Calculated properties

Q: What does r2SCAN give for the F-43m BAs host with germanium incorporated at 1.56% of the boron lattice positions (5.7×10²⁰ cm⁻³) (regularly spaced neutral dopants, constrained to the pristine r2SCAN cell, no SO coupling) (remark: not checked against measurements)?
A: The calculated Eg (undoped host) is 1.368 eV.

Task: estimate the HSE06 on r2SCAN+rVV10 geometries result for rhenium-doped 2H-MoTe₂ (P63/mmc) at a doping concentration of 1.6×10²¹ cm⁻³ (12.5% of Mo sites) (bulk van der Waals crystal, ordered neutral dopants, lattice fixed at undoped-host r2SCAN+rVV10 values, mm2 (C2v) site, without spin-orbit coupling) (remark: not checked against measurements).
Answer: calculated Eg (undoped host) 1.181 eV

Q: What does HSE06 on r2SCAN geometries give for Se-doped SiGe (F-43m, 6.25% of Si sites substituted, 1.5×10²¹ cm⁻³) (ordered alloy, neutral dopants in a periodic supercell, undoped r2SCAN lattice parameters, -43m site symmetry, without SOC) (remark: not checked against measurements)?
A: The calculated Eg (undoped host) is 1.091 eV.

Task: estimate the TASK on r2SCAN geometries result for the F-43m GaSb host with magnesium incorporated at 3.12% of the gallium lattice positions (5.5×10²⁰ cm⁻³) (periodic doping, neutral charge state, lattice vectors held at pristine r2SCAN+rVV10 values, SOC off) (remark: not checked against measurements).
Answer: calculated Eg (undoped host) 0.891 eV